We ran r2SCAN on monoclinic ZrTiN2 (Cm, monoclinic) and found that its crystal density is 6.345 g/cm³, its mean nearest-neighbour distance is 2.147 Å, its unit cell dimension a is 13.68 Å, its cell parameter along the b axis is 3.141 Å, its cell length c is 6.274 Å and its conventional unit cell angle β is 103.3 degrees.